We ran r²SCAN, from the Fermi surface on TiFeSn in #216 and found that its mean plasma energy ħω_p is 3.34 eV.
When NaBaBi in #189 is calculated with HSE06, the computed E<sub>g</sub> is 0.90 eV.
We ran r²SCAN+rVV10 on Ca<sub>3</sub>Al<sub>2</sub>As<sub>4</sub> in #15 and found that its net magnetic moment μ is 0.00 μ_B/atom.
When Ca<sub>2</sub>AlVO<sub>6</sub> in #12 is calculated with r2SCAN, the electronic contribution to the dielectric constant is 5.66, the frequency of the lowest-lying optic mode at the zone centre is 65 cm⁻¹, the highest optical phonon frequency for q → 0 including the nonanalytic term is 840 cm⁻¹ and the mean wavenumber of the polar vibrational modes is 216 cm⁻¹.